First-principles data

LiAcRuH6 in P-6m2 / r²SCAN / E above hull: 29 meV/atom / E_coh: 3.29 eV per atom / density: 6.12 g/cm^3 / formation energy E_f calculated with spin–orbit coupling (SOC): -0.465 eV per atom